Task: estimate the GLLB-SC result for TlGeI3 (space group R3m).
Answer: hole effective mass m_h* harmonically averaged over directions 0.217 mₑ

Q: What does DFT-PBE give for Nb2Mo2CN3 (space group P2/m) (-2% uniaxial strain along [010])?
A: The mean atomic volume is 10.3 Å³/atom.